Crystal	Symmetry	System	Method	Remark	Result
Pd + Cs system (two neutral atoms in free space)	-	lowest-energy electronic solution found, vs. two non-interacting atoms	scalar-relativistic CCSD(T)	not checked against measurements; less sure, as one determinant describes the pair poorly	interaction energy at a separation of 0.7 Å 1142.1 eV; interaction energy at a separation of 0.8 Å 706.3 eV
the reaction CH3CO* → CH3* + CO* on W(110)	-	-	RPBE//rev-vdW-DF2	not checked against measurements	energy change of the surface reaction, each species adsorbed on its own 0.04 eV
AlN(0001) surface terminated by NH₂ on three quarters of the top Al and by NH₃ on the remaining quarter	-	reaction N-H* + Ru(EtCp)(dmpd) → N-Ru(dmpd)* + EtCpH (Ru(EtCp)(dmpd) = (2,4-dimethylpentadienyl)(ethylcyclopentadienyl)ruthenium), 1.00 nm² slab cell, gas phase at 10 Pa	transition-state theory on r2SCAN+rVV10	this method missed its lab check on sticking probabilities; an upper limit; crowded by its periodic images; the polar slab has an unscreened field; with estimated vibrations	log10 of the net rate per site in s⁻¹ at 150 °C, for this reaction in the absence of competing ones -32.7; log10 of the net rate per site in s⁻¹ at 250 °C, for this reaction in the absence of competing ones -26.7; log10 of the net rate per site in s⁻¹ at 350 °C, for this reaction in the absence of competing ones -22.6; log10 of the net rate per site in s⁻¹ at 450 °C, for this reaction in the absence of competing ones -19.6
gas-phase reaction Al(CH3)2Br → Al(CH3)Br + CH3	-	-	ωB97M-V//PBE0-D3(BJ)	not checked against measurements	enthalpy of reaction at 298 K 353.1 kJ mol⁻¹
a-InGaZnO₄ with OH coverage of 6.9 nm⁻²	-	N atom (bonded to H and 2 C, and to Ga of the surface; donating an H bond to O) of intact adsorbed HNMe2, at a coverage of 0.86/nm²	PBEsol ΔSCF on r2SCAN+rVV10 geometries	not checked against measurements; one small patch, and a learned potential made the glass; the surface is metastable, as it has a lower form	core-level N 1s binding-energy shift (relative to N bonded to H and 2 C in gaseous HNMe2) 0.06 eV
reaction Ru(cod)(CO)3* → Ru(cod)(CO)2* + CO* on Ru(0001)	-	cod: 1,5-cyclooctadiene	r2SCAN+rVV10//rev-vdW-DF2	the same calculation in rev-vdW-DF2 missed its lab check; the saddle is mainly another motion than the bond's breaking	E_TS relative to the gas-phase reactant -4.71 eV
α-Al₂O₃	No. 167	ruthenium substitutional on aluminum, spin magnetic moments of 1 and 0 μB in charge states -4 and -5, respectively	HISS	one charge is never the lowest (negative U); an unsure charge correction; such values missed their lab check	free-to-bound emission linewidth at 0 K (hole capture in charge state -5) 0.69 eV
reaction Ir(EtCp)(chd)* + O* → Ir(EtCp)* + cyclo[CH(O)CHCH2CH2CHCH]* on Ir(211)	-	chd: 1,3-cyclohexadiene	r2SCAN+rVV10//rev-vdW-DF2	the same calculation in rev-vdW-DF2 missed its lab check; the path may rise further; the barrier may be too low, as DFT didn't follow the whole path; a much lower path may exist; only an estimate, as no saddle converged	barrier height from the separately adsorbed reactants 2.85 eV
cubic BN	No. 216	interstitial fluorine atom, q = -1, n_def = 1 × 10²⁰ cm⁻³, no scattering by free carriers	HSE06 (partly with r2SCAN force constants) + T-matrix and Boltzmann transport	the same calculation in r2SCAN missed its lab check on dopants that give free carriers; the defect's scattering is probably a little low	lattice contribution to the thermal conductivity at 200 K 715 W/m·K; lattice contribution to the thermal conductivity at 400 K 302 W/m·K; lattice contribution to the thermal conductivity at 600 K 244 W/m·K
pristine Cu(111)	-	reaction Ta(NMe2)5 → C10H29N5Ta* + H* (by C-H scission; Ta(NMe2)5 = pentakis(dimethylamido)tantalum) at a full inhibitor layer of acetylacetone (enol) (bound by Hacac → C5H7O2* + ½ H2; 2.7 per nm²), less one molecule per cell,, 1.48 nm² of surface per supercell	r2SCAN+rVV10	an unconfirmed saddle; the inhibitors move aside, over an unknown barrier	Bader atomic charge of the C atom taking part in the reaction, at the transition state 0.57 e; Bader atomic charge of the H atom taking part in the reaction, at the transition state -0.23 e
gas-phase reaction ZnCl2 + NH3 → ZnCl(NH2) + HCl	-	-	ωB97M(2)//PBE0-D3(BJ)	not checked against measurements	enthalpy of reaction at 298 K 99.1 kJ mol⁻¹
Si₀.₅Ge₀.₅(100) with OH and H coadsorbed at the Si and Ge sites, respectively, of every dimer, on alternate sides of the row	-	Cl atom (bonded to Mo; one of 2 alike) of intact adsorbed MoO2Cl2, at a coverage of 0.82/nm²	HSE06 ΔSCF on r2SCAN+rVV10 geometries	its lab check passed, but had no case like this; one random arrangement of the alloy; at best metastable, as a reacted form is lower; less sure, as electrons probably drifted into a level that the hole pulls down	Cl 2p3/2 XPS peak position on a binding-energy scale zeroed at the adsorbate-free surface's vacuum level and calibrated with one measured line 204.10 eV
interstitial Ru in amorphous InGaZnO₄	-	charge state +4, averaged over cells	DD-PBE0 on r2SCAN geometries	not checked against measurements; a learned potential made the glass; an electronic state is unsure; a lower path may be missing	barrier to diffuse 10 Å from its lowest-energy site 4.94 eV
SiOCH model surface of methylated a-SiO₂ (2.8 Si-CH₃/nm², 1.4 OH/nm²)	-	H2 adsorbed on a full inhibitor layer of butylphosphonic acid (bound by BuPO3H2 + OH* → PC4H10O3* + H2O; 0.7 per nm²), 1.45 nm² slab cell, gas phase at 10 Pa	transition-state theory on rev-vdW-DF2//r2SCAN+rVV10	r2SCAN+rVV10 missed its lab check on layers' densities and losses; one patch of a glass that a learned potential made; the slab may have a lower form	log10 of the equilibrium site occupancy (fraction of sites) by the intact molecule at 250 °C, neglecting reactions -8.1
orthorhombic RuTaSi	No. 46	after r2SCAN structural relaxation, unit cell with c < a < b	r2SCAN	-	average carrier speed at the Fermi level 2.15 ×10⁵ m/s
the reaction CO2* → CO* + O* on Ru/Si-terminated CsCl-type RuSi(110)	-	-	rev-vdW-DF2	this method missed its lab check	intrinsic activation energy of the surface step, from the adsorbed reactant 0.29 eV; E_TS relative to the gas-phase reactant 0.12 eV